compound	system	functional	remark	per-cell infrared absorption intensity for light polarized normal to the surface [km/mol]
α-cristobalite SiO$_2$(101) slab bearing 4.9 single silanols (≡Si-OH) per square nanometer of surface	band of the antisymmetric Hf-O stretch of OH bonded to Hf (mixed with the bend of OH bonded to Hf; one mode per cell) at the reacting site before the step O-Hf(C5H5)(OH)2* + H2O → O-Hf(OH)3* + CpH (earlier: HfCp(NMe2)3 binds at O-H and loses NMe2 as HNMe2, then H2O replaces the grafted group's NMe2 with OH, releasing HNMe2 (twice)), 1.6 nm² surface cell	rev-vdW-DF2	not checked against measurements	0.9
clean Ru(0001) surface	band of the bend of CH bonded to two C and Ru (mixed with the C-C stretch of CH bonded to two C and Ru; the highest in wavenumber of 7 such; one mode per cell) at the reacting site after the step C5H5* → C5H4* + H* (earlier: Cp is adsorbed alone), 1.0 nm² surface cell	r²SCAN+rVV10	not checked against measurements; the product may have lower forms	0.0
bare Ir(111)	band of the skeletal bend at N bonded to two C and two Ir (mixed with the skeletal bend at Ir bonded to 9 Ir and N; the 3rd highest in wavenumber of 3 such; one mode per cell) at the reacting site before the step SiMe3* → SiMe2* + Me* (earlier: SiMe3(NMe2) dissociates at its bond to NMe2), 1.0 nm² cell	DFT (PBEsol)	not checked against measurements	0.0
hydroxylated (001) face of monoclinic-phase HfO$_2$ with bridge-bonded OH at an areal density of 7.6 nm⁻²	band of the antisymmetric Hf-O stretch of OH bonded to three Hf (mixed with the antisymmetric Hf-O stretch of OH bonded to two Hf; one mode per cell) at the reacting site after the step O-H* + HfCl4 → O-HfCl3* + HCl, 1.1 nm² surface cell	rev-vdW-DF2	not checked against measurements; the product may have lower forms; less sure, as it couples to atoms that were held	9.1